Calculated properties

- niobium(II) oxide (No. 221), under uniaxial strain of -0.5% in the [111] direction: PET-OMat-S (machine-learned potential) (remark: without LO-TO splitting) highest zone-center phonon 500 cm⁻¹
- CaZnOTe (No. 186): GGA-PBEsol lowest optical phonon at the zone centre (negative if imaginary) 41.43 cm⁻¹, mean electronic relative permittivity 6.526, long-wavelength refractive index (mean over directions) 2.554
- IrRh2Al3 (No. 123): PET-OMAD-S (machine-learned potential) formation energy -1.04 eV per atom
- Y2Sc2AlN5 (R3m), +2% uniaxial strain along [1-100]: PET-OMAD-S+D3(BJ) (machine-learned potential) (remark: without LO-TO splitting) highest zone-center phonon 657 cm⁻¹